Computed values

Task: estimate the transition-state theory on r²SCAN+rVV10 result for one triplet O2 molecule in amorphous SiO2 of ordinary density, built by bond switching (at one cell's bottleneck, in a ring of 9 Si and 9 O atoms, centred 1.98 Å from the nearest atom of the undisturbed glass, closest contact O to O 2.49 Å) (remark: this method missed its lab check on average over such films; the glass is a bond-switching model; the search can miss sites where the gas takes an electron or reacts; uncertain by an order of magnitude or more; this model of silica is too open, and so too permeable).
Answer: log10 P at 25 °C for that cell (dilute-gas permeability P in mol/(m·s·Pa)) -27.6, log10 P at 200 °C for that cell (dilute-gas permeability P in mol/(m·s·Pa)) -23.0, log10 P at 400 °C for that cell (dilute-gas permeability P in mol/(m·s·Pa)) -20.5 and log10 P at 900 °C for that cell (dilute-gas permeability P in mol/(m·s·Pa)) -18.0